HISS+SOC gives AgClBr2 (C2/m) a calculated VBM–CBM gap of 1.71 eV.

HSE06 predicts that WPt<sub>5</sub>Zn<sub>4</sub> (P4/mmm, No. 123) has a calculated VBM–CBM gap of 0.00 eV.

N12 predicts that the (100) MgGa<sub>2</sub>SiN<sub>4</sub> surface (I-42m, No. 121) (slab thickness = 6.8 Å) has a calculated VBM–CBM gap of 0.00 eV.

HISS gives Rh<sub>2</sub>AgZn<sub>3</sub> (P4/mmm, No. 123) a calculated VBM–CBM gap of 0.00 eV.

SOGGA gives the (11-20) LaHfGe<sub>3</sub> surface (P6<sub>3</sub>/mmc, No. 194) (slab thickness = 12.8 Å) a calculated VBM–CBM gap of 0.00 eV.

HSE06 gives Ir2MgAl (P4/mmm) a calculated VBM–CBM gap of 0.00 eV.

HSE03 predicts that SrYAgSSe<sub>2</sub> (Cmcm, No. 63) has a calculated VBM–CBM gap of 2.14 eV.

HSE06 gives a (010) film of MoPt2Si2Ge (about 9 Å thick (on the ordered crystal's own axes), with Ni for the outermost Si) a calculated VBM–CBM gap of 0.00 eV.

TM gives the (10-10) Mg<sub>3</sub>IrCu<sub>2</sub> surface (P-3m1, No. 164) (slab thickness = 11.4 Å) a calculated VBM–CBM gap of 0.00 eV.

MVS gives FeCo<sub>2</sub>Pt (P4mm, No. 99) a calculated VBM–CBM gap of 0.00 eV.

As measured, bulk AuSn (B8_1, P63/mmc) has a band gap of 0 eV (a metal, no gap). HSEsol predicts that the (001) AuSn surface (Pnma, No. 62) (slab thickness = 11.1 Å) has a calculated VBM–CBM gap of 0.00 eV.

HSE06 gives TlCrBF6 (P1) a calculated VBM–CBM gap of 4.27 eV.